Q: What does ωB97X-D3(BJ) give for the Sn(CH3O)3(CH3) + CH3OH → Sn(CH3O)4 + CH4 protolysis transition state in the gas phase (via the spin-singlet route)?
A: The Sn···C separation in the bond undergoing cleavage is 2.36 Å, the Mayer bond order for the Sn-C bond being cleaved is 0.68, the H···O separation in the bond undergoing cleavage is 1.23 Å, the Mayer bond order for the H-O bond being cleaved is 0.40, the distance between the Sn and O atoms of the bond being made is 2.11 Å and the Mayer's bond order for the nascent tin-oxygen bond is 0.51.

Q: What does ωB97X-D3(BJ) give for gas-phase ligand exchange between SnH3(CH3) and AlH3 to form SnH4 and AlH2(CH3)?
A: The r(Sn–C) of the reacting bond in the first reactant is 2.13 Å, the Mayer bond order (MBO) of the reactive Sn–C bond in the first reactant is 1.04, the Hirshfeld charge of Sn in the first reactant is 0.39 e, the bond distance d(Al–H) (reactant 2, reacting bond) is 1.59 Å, the Al–H Mayer bond order in the second reactant (reacting bond) is 0.95 and the Hirshfeld (stockholder) charge of aluminum in the second reactant is 0.49 e.